{"compound": "Al3PAs2", "space_group": "P3m1", "system": "(11-20) facet, 4.0 Å film", "method": "GGA-PBE", "electron affinity χ [eV]": 3.72}
{"compound": "TiMoN2", "space_group": "P-6m2", "method": "GGA-PBEsol", "remark": "without LO-TO splitting", "highest-frequency Γ mode without LO–TO splitting [1/cm]": 626}